Computed values

At the DFT-r2SCAN level, a Ga atom (neighbours O at 1.84, 1.85 and 1.95 Å; H at 1.57 Å; nearest metal Ga at 3.10 Å; 1.57 Å from the defect) at an O vacancy holding one H (charge +1; as H on metal; the missing O was bonded to 2 Ga and 1 Zn; nearest metals Ga at 1.9 Å, Zn at 2.7 Å, Ga at 3.1 Å, Zn at 3.2 Å and Ga at 3.3 Å) in reduced-density amorphous InGaZnO₄ (ρ = 5.24 g cm⁻³) (remark: such values missed their lab check; a learned potential made the glass; the sign means little, as η is near 1) shows a quadrupole interaction constant C_Q of the ⁷¹Ga nucleus of 19.6 MHz and a η (EFG) of 1.